compound  space group  system  method  result
alpha-magnesium silver antimonide  -  Ag vacancy (V_Ag), Wyckoff site 4a, (x, y, z) = (0, 0, 0.25), atomic chemical potentials minimizing the defect formation energy  r2SCAN with HSE06 band edges  formation energy with Fermi level at valence band top (charge 0) 0.18 eV; formation energy with Fermi level at valence band top (charge -1) 0.18 eV
Cd₄SeS₃  R3m, no. 160  F substitutional on Se (F_Se), under the most favorable growth conditions for the defect  r2SCAN+rVV10 with HSE06 band edges  formation energy with Fermi level at valence band top (charge +1) -0.37 eV; formation energy with Fermi level at valence band top (charge -1) 2.79 eV